DFT results

Formula; Symmetry; Theory; Result
Ta₆ON₅; I4/mmm; SCAN; calculated Eg 0.00 eV
PbBi2O6; P-31m; DFT (PBEsol); "elastic stiffness coefficient c13 55.23 GPa; elastic stiffness coefficient c33 79.22 GPa; elastic stiffness coefficient c44 37.32 GPa; VRH Poisson's ratio 0.314; vL (polycrystal) 3.970 km s⁻¹; speed of sound (shear waves, polycrystal) 2.069 km s⁻¹"